Simulation summary

* bismuth scandium titanium oxide Bi7ScTi16O44 in P1, triclinic: r2SCANh magnetic moment 0.00 μ_B/atom